Compound; Space group; Functional; Cell volume per atom [Å³/atom]
Ag2Bi2ZrO4Se2; I4/mmm; r2SCAN+D3(BJ); 16.4